The reaction HfCl4 → HfCl3* + Cl* at a full inhibitor layer of aniline (bound by aniline → C6H6N* + ½ H2; 2.6 per nm²), less one molecule per cell, on bare Mo(110) (1.54 nm² cell, gas at 10 Pa) was studied in transition-state theory on r2SCAN+rVV10 (remark: not checked against measurements; the product can fall back, so it assumes a further step that takes 1 s; with estimated vibrations), where its log10 of the net rate per site in s⁻¹, ignoring competing reactions (150 °C) equals 1.4, its log10 of the net rate per site in s⁻¹, ignoring competing reactions (250 °C) equals 1.2 and its log10 of the net rate per site in s⁻¹, ignoring competing reactions (350 °C) equals 1.0.
Interstitial Ru in monoclinic HfO2 in P21/c (charge +1, spin 1/2, about Ci symmetry, nucleus: Ru with 4 O at 2.06 to 2.07 Å and 2 Hf at 2.52 Å, part of the defect and with the most spin) was studied in r2SCAN on HSE06 geometries (remark: not checked against measurements), where its quadrupole coupling eQVzz/h of ¹⁰¹Ru equals 189 MHz.
Within r²SCAN, an O atom (bonded to 2 In and 2 Zn; 2.65 Å from the defect) at an O vacancy (charge 0; the missing O was bonded to 1 In, 2 Ga and 1 Zn; nearest metals Ga at 1.5 Å, In at 1.9 Å, Zn at 2.0 Å, Ga at 2.4 Å and In at 3.2 Å) in amorphous In-Ga-Zn oxide (In:Ga:Zn = 2:1:3) (remark: not checked against measurements; a learned potential made the glass; with the core hole its sign may differ) is found to have an initial-state O 1s binding-energy shift (relative to its element's mean in the defect-free film) of -0.17 eV and an initial-state O 1s binding-energy shift (relative to the same atom without the defect) of 0.19 eV.
An O atom (bonded to 4 In; 2.81 Å from the defect) at an O vacancy holding two H (charge +2; as one H on metal and a hydroxyl; the missing O was bonded to 1 In and 2 Ga; nearest metals Ga at 1.6 Å, In at 2.1 Å, Ga at 2.7 Å, Ga at 3.0 Å and In at 3.2 Å) in amorphous In-Ga-O with In:Ga = 1:1 was studied in r²SCAN (remark: such values missed their lab check; a learned potential made the glass), where its quadrupole coupling C_Q of ¹⁷O equals 1.78 MHz and its field-gradient asymmetry η equals 0.06.
tetragonal (P42/nmc) Hf0.5Zr0.5O2 with Ga on 6.25% of the cation sites and compensating vacancies on 1.56% of the O sites (stress-free, one quasi-random Hf15Zr15Ga2O63 cell) was studied in GGA-PBEsol (remark: the same calculation in r2SCAN+rVV10 missed its lab check), where its energy relative to the polar Pca21 phase equals 12.6 meV per formula unit.
Within GGA-PBEsol, a periodic anatase TiO2/HfO2 (001) heterostructure (1 and 1 cation planes in turn, stress-free, space group C2, the ideal anatase cell's axes a ≤ b) (remark: not checked against measurements) is found to have a lattice constant a of 3.903 Å, a lattice constant b of 3.903 Å, a lattice constant c of 10.003 Å, a volume per formula unit of 38.09 Å³ and a largest deviation of a cell angle from 90° of 0.4 degrees.
Within HSE, the B_i defect in 4H-SiC (remark: a lower state may be missing; this method missed its lab check) is found to have a highest stable charge of 3 e and a lowest stable charge of -1 e.
gas-phase fragmentation of the Al(SiCl3)Cl2⁻ anion to AlCl2⁻ and neutral SiCl3 was studied in ωB97M-V//ωB97X-D3(BJ) (remark: not checked against measurements), where its dissociation energy at 0 K equals 2.39 eV.